Computed values

Compound; Symmetry; Case; Method; Surface energy per unit area [J m⁻²]
In4PbBi3; I4/mcm; (114) surface; r²SCAN; 0.31
rhombohedral Fe-Co compound Fe7Co; #166; (0001) facet; r²SCAN; 2.73